Simulation summary

Q: What does DFT (r2SCAN) give for the Zn_i defect in ordered Hf0.5Zr0.5O2 in Pc, monoclinic (ordered alloy, lowest-energy configuration along the migration path) (remark: a rival form or path lies close; not checked against measurements)?
A: The lowest principal elastic dipole moment at charge +2 and E_F = E_v (positive sign: defect expands the lattice) is 11.3 eV, the middle eigenvalue of the elastic dipole tensor, charge state +2, E_F at the valence band maximum (positive for lattice expansion) is 13.1 eV and the highest principal component of the elastic dipole tensor, P_max (charge state +2, Fermi level at the valence band maximum, positive for expansion of the host) is 24.7 eV.

Q: What does LDA on r2SCAN+rVV10 geometries give for a free-standing (011) film of 8 cation layers cut from polar orthorhombic (Pca21) HfO2 (polar axis c, in-plane lattice relaxed, with areas as cut, with 1 × (OH⁻ added on the positive face and H⁺ added on the negative face) per 37 Å² cell) (remark: not checked against measurements; sensitive to the arrangement of H)?
A: The vacuum level difference between the polar faces (positive minus negative) is 0.84 eV.

Q: What does r2SCAN molecular dynamics give for the recoil ejection of GeH from the surface of Ge(110), with one H on each top Ge atom (kick along the outward normal to the group GeH as a whole, which has 3 Ge-Ge bonds to the surface and whose Ge lies 1.26 Å below the highest atom, 1.36 nm² cell at 0 K, one trajectory after a recoil of 8.827 eV)?
A: The maximum atomic displacement in the slab as the GeH clears the surface is 0.93 angstrom.

Task: estimate the r2SCAN+rVV10 result for the reaction C6H4N3* + H* → benzotriazole at a full inhibitor layer of benzotriazole (bound by benzotriazole + OH* → C6H4N3* + H2O; 2.1 per nm²) on non-crystalline SiO2 with 4.1 surface OH groups per square nanometer (supercell area of 1.45 nm²) (remark: this method missed its lab check on layers' densities and losses; one patch of a glass that a learned potential made; the saddle covers only part of the step; the slab has a lower form).
Answer: E_a 1.81 eV

Task: estimate the transition-state theory on optB88-vdW//r2SCAN+rVV10 result for the reaction aniline → NHPh* + H* (by N-H scission) on amorphous Ta2O5 with 4.7 OH per nm² (1.27 nm² cell, gas at 10 Pa) (remark: r2SCAN+rVV10 missed its lab check on sticking probabilities; one patch of a glass that a learned potential made; the slab has a lower form; with estimated vibrations).
Answer: decadic logarithm of the rate coefficient in s⁻¹ for reaction out of the adsorbed state at 250 °C 0.1

Task: estimate the rev-vdW-DF2//r2SCAN+rVV10 result for the reaction Ir(acac)2* → Ir(acac)2(g) at the added Ir atom (originally bonded to 3 Ir) on Ir(111) with an adatom (1.59 nm² cell) (remark: not checked against measurements).
Answer: desorption energy of the volatile etch product 3.46 eV

Q: What does scalar-relativistic r2SCAN give for the Ar–Pt pair (neutral atoms, isolated) (lowest electronic state found, relative to the separated-atom limit) (remark: not checked against measurements)?
A: The interaction energy at a separation of 0.3 Å is 8116.3 eV, the interaction energy at a separation of 0.35 Å is 5451.4 eV, the interaction energy at a separation of 0.4 Å is 3772.1 eV, the interaction energy at a separation of 0.45 Å is 2664.1 eV, the interaction energy at a separation of 0.5 Å is 1926.3 eV and the interaction energy at a separation of 0.6 Å is 1076.8 eV.

Task: estimate the DFT (PBEsol) result for La3Pt4Zn4 in Immm (r2SCAN structure, axes a < b < c).
Answer: ballistic conductance per unit area across the (111) plane 0.472 ×10¹⁵ S/m²

Task: estimate the hybrid DFT (HSE06) result for the C_i-N_i associate in c-Si (charge 0, spin 1/2, about Cs symmetry, nucleus: C with 3 Si at 1.79 to 1.84 Å, part of the defect and with the most spin).
Answer: smallest-magnitude principal value of the ¹³C hyperfine tensor 1.39 MHz, ¹³C hyperfine principal value A_2 (intermediate in magnitude) 2.49 MHz, largest-magnitude principal value of the ¹³C hyperfine tensor 149 MHz and core-polarization contribution to the ¹³C isotropic hyperfine coupling constant -57.8 MHz

Task: estimate the ωB97M-V/SMD//B3LYP-D4 result for H3PO4-mediated Mo–O bond scission in the MoO3 model cluster MoO2(OH)-OMoO2OH in water (plus 3 explicit H2O, etchant conc. 1 M, route beginning with attachment of the incoming group to the metal) (remark: this method missed its lab check; includes the metal's uptake of water; the metal may hold too few waters; forms with a further bridge, which can be much lower, were left out).
Answer: ΔG_RC relative to isolated reactants (T = 25 °C) 10.6 kJ mol⁻¹, relative Gibbs energy of TS1 (Mo-O formation, 25 °C, separated reactants taken as zero) 28.0 kJ mol⁻¹, relative Gibbs energy ΔG of the intermediate (bond uncleaved, incoming non-water group bound to the metal, 25 °C, separated reactants as zero) 18.1 kJ mol⁻¹, Gibbs energy of the Mo–O cleavage transition state (TS2) at 25 °C measured from the reactants at infinite separation 29.2 kJ mol⁻¹ and product-complex free energy at 25 °C, referenced to the free reactants 18.5 kJ mol⁻¹

Task: estimate the r2SCAN+rVV10 result for one Cu atom on a free-standing pristine HfS2 monolayer with the octahedral 1T structure (at the relaxed adatom position).
Answer: atoms-in-molecules (AIM) charge on Cu 0.48 e, shortest copper–sulfur distance 2.20 angstrom and shortest copper–hafnium distance 2.91 angstrom

Q: What does DFT (r2SCAN) give for (110) cleavage of BaF2 in Fm-3m, cubic (fluorite structure, cleaved between atomic layers 2.19 Å apart, both surfaces terminated by Ba and F) (remark: not checked against measurements)?
A: The relaxed work of separation W_sep in the 1×1 surface cell (both surfaces combined) is 1.001 J/m^2, the unrelaxed cleavage energy (total for both faces) is 1.152 J/m^2, the theoretical cohesive strength for rigid-block separation is 7.54 GPa, the crack opening at the maximum of the traction–separation curve is 0.55 angstrom and the unrelaxed work of separation per bond broken is 0.24 eV.

Task: estimate the DFT (r2SCAN) result for TiSi2 in Fddd, orthorhombic (C54-type structure, setting with b < a < c, [110] tensile loading, remaining stresses relaxed to zero).
Answer: [001] lateral strain at a longitudinal tensile strain of 17.5% -1.3 %

Task: estimate the rev-vdW-DF2 result for atomic I adsorbed on Si-terminated ZrSi2(021) (axes c < a < b).
Answer: vibrational zero-point energy change accompanying adsorption 0.02 eV, Bader charge on the adsorbate (net) -0.44 e, adsorbate-induced work function change, one adsorbate per 0.92 nm² -0.21 eV and highest harmonic wavenumber of the adsorbate 126 1/cm

Q: What does r2SCAN+rVV10 on rev-vdW-DF2 geometries give for an ordered monolayer of the phosphonic acid C12H27O3P (R-PO(OH)2 → RPO3H* + ½ H2, R = dodecyl) on bare Ta(110) (remark: not checked against measurements; a small difference, which magnifies errors)?
A: The grafting energy per additional molecule between grafting densities of 3.72 and 4.35 nm⁻² (negative = favourable) is -5.0 eV and the grafting energy per additional molecule between grafting densities of 4.35 and 5.21 nm⁻² (negative = favourable) is -3.7 eV.

Q: What does RPBE give for the H_i defect in tungstenite (WS2) in P63/mmc, hexagonal (2H phase, experimental lattice parameters, 0 charge state, Cs symmetry)?
A: The H-S bond distance at the defect site is 1.444 angstrom.

Q: What does optB88-vdW//r2SCAN+rVV10 give for the reaction O-H* + MoCl5 → O-MoCl4* + HCl at a full inhibitor layer of acetylacetone (enol) (bound by Hacac + OH* → C5H7O2* + H2O; 3.0 per nm²) on hydroxylated m-ZrO2(-111) with 4.5 × 10¹⁴ bridging OH/cm² (supercell area of 1.33 nm²) (remark: not checked against measurements)?
A: The reaction energy from the separated reactants to the separated products is 0.19 eV.

Task: estimate the DFT (r2SCAN) result for the B_Si-V_C associate in 4H-SiC (4H polytype, -1 charge state, C site with 4 Si neighbors at 1.88–1.90 Å and Si site with 4 C neighbors at 1.88–1.89 Å) (remark: the vacancy's electrons may be shared out unevenly).
Answer: mean Bader charge per atom for 3 C atoms lying 2.1 Å from the defect center -2.62 e, Si Bader charge (one atom, 2.3 Å from the defect center) 1.89 e, Bader charge on a single Si atom at 2.5 Å from the defect centre, the lower of 2 distinct values there 1.74 e, Bader charge on a single Si atom at 2.5 Å from the defect centre, the higher of 2 distinct values there 1.87 e, C Bader charge (one atom, 3.0 Å from the defect center) -2.74 e and mean Bader charge per atom for 3 Si atoms lying 3.1 Å from the defect center 2.71 e

Q: What does r2SCAN-D4//ωB97X-D3(BJ) give for gaseous IrCp(OH2) (name: aqua(cyclopentadienyl)iridium) (remark: not checked against measurements; a ground state's spin is unsure)?
A: The vertical ionization potential is 5.92 eV, the first adiabatic ionization energy is 5.72 eV, the vertical first electron affinity is 0.37 eV and the adiabatic electron affinity (anion is a weakly bound complex of fragments) is 0.79 eV.

Task: estimate the r2SCAN+rVV10 result for the B_Se defect in wurtzite CdSe in P63mc, hexagonal.
Answer: QTAIM charge of the B atom with the defect in the +3 charge state 0.54 e and QTAIM charge of the B atom with the defect in the 0 charge state -0.52 e

Q: What does rev-vdW-DF2//r2SCAN+rVV10 give for the etch step *SnF + HCl(g) → *SnF-Cl + H (on 1 F) (HCl splitting its H-Cl bond) on fluorinated rutile SnO2(110), with 4.7 terminal F and 4.7 bridging F per nm² (1.29 nm² cell) (remark: not checked against measurements; other bonds change too; sensitive to the slab's thickness)?
A: The E(lowest product found) − E(separated reactants) for the same dissociation (product bonding may differ from the equation) is 1.13 eV.

Task: estimate the optB88-vdW//r2SCAN+rVV10 result for tetrakis(dimethylamido)hafnium adsorbed on a full inhibitor layer of pyridine (bound by pyridine → C5H4N* + ½ H2; 4.7 per nm²) on clean (111) facet of Cu (supercell area of 1.48 nm²) (remark: not checked against measurements).
Answer: molecular ΔE_ads (negative for binding) -0.82 eV

Task: estimate the rev-vdW-DF2 result for a vacant selenium site in free-standing monolayer WSe2 (2H polytype) with both in-plane lattice constants expanded by 2% (remark: such values missed their lab check).
Answer: acceptor level (0/−1) above E_v 1.46 eV, acceptor level (0/−1) below E_c -0.09 eV and ε(0/-1) vs. vacuum -3.95 eV

Q: What does DFT (r2SCAN) give for aluminum substituting for indium together with added hydrogen near the amorphous HfO2/amorphous In3GaZn2O8 interface (3.3 angstroms inside the In3GaZn2O8 (amorphous) from interface 1) (remark: one site in one model; this method missed its lab check)?
A: The bond length O-H (q = +1) is 1.043 angstrom, the harmonic O-H bond-stretching frequency, q = +1 is 2232 1/cm, the anharmonic O–H stretching frequency, charge state +1 is 1503 1/cm, the harmonic O-D stretch wavenumber at charge state +1 is 1625 1/cm and the O-D local vibrational mode (LVM) frequency with anharmonic correction, charge state +1 is 1189 1/cm.